Relaxed structures from a DFT study of these cases:
- the reaction In* + 3 F* → In vacancy + InF3(g) at a top In atom (originally bonded to 3 O and 3 F) on fluorinated bixbyite In2O3(111), with 3.4 F per nm²
- the reaction In* + 3 F* + 2 NMe3(g) → In vacancy + InF3(NMe3)2(g) at a top In atom (originally bonded to 3 O and 3 F) on fluorinated bixbyite In2O3(111), with 3.4 F per nm²
- a top In atom (originally bonded to 3 O and 3 F) carrying 1 NMe3 on fluorinated bixbyite In2O3(111), with 3.4 F per nm²

They can include metastable forms and reference structures, such as a clean host or a free molecule. Learned potentials proposed many of the starting structures, and made any amorphous part.

A molecule (C6F3H18InN2), relaxed in r2SCAN+rVV10:
30
C6F3H18InN2
In -0.001 -0.001 0
F -1.014 -1.454 -0.926
F -0.881 1.073 1.438
F 1.893 0.38 -0.514
N -0.724 1.497 -1.56
C -0.162 2.816 -1.227
C -2.194 1.534 -1.518
C -0.253 1.051 -2.881
H -0.5 3.101 -0.232
H -0.489 3.565 -1.957
H 0.925 2.747 -1.232
H -2.579 2.248 -2.257
H -2.578 0.538 -1.736
H -2.511 1.832 -0.52
H 0.835 1 -2.868
H -0.658 0.061 -3.083
H -0.581 1.751 -3.659
N 0.723 -1.497 1.56
C 1.58 -0.784 2.521
C 1.484 -2.551 0.87
C -0.454 -2.065 2.235
H 2.421 -0.347 1.986
H 1.948 -1.475 3.289
H 0.999 0.009 2.989
H 1.849 -3.293 1.591
H 2.328 -2.096 0.353
H 0.834 -3.035 0.142
H -0.144 -2.793 2.995
H -1.084 -2.555 1.494
H -1.013 -1.258 2.707
